formula & method & Re-P internuclear distance to the outgoing ligand in the undissociated reactant [Å] & Σ(Wiberg-Mayer bond orders) to the leaving ligand & relaxed force constant of the bond that breaks [N/m] & Bader fragment charge of the leaving ligand before dissociation [e] & ΔE_elec for dissociation into unrelaxed fragments [kJ/mol] \\
\hline
the gas-phase reaction ReCp(CO)2(PH3) → ReCp(CO)2 + PH3 & PBE0-D3(BJ) & 2.298 & 0.75 & 236 & 0.10 & 269 \\